Q: What does LDA give for a neutral Si vacancy defect (site 2 of 2) in ordered Ge$_{0.25}$Si$_{0.75}$O$_{2}$ (space group C2, #5) (24-atom cell)?
A: The net spin moment of the cell is 4 μB and the largest spin moment on one atom is 0.788 μB.

Task: estimate the PBE result for a neutral Al-on-P antisite in Al4AsP3 (space group P-43m) (32-atom cell).
Answer: largest spin moment on one atom 0.164 μB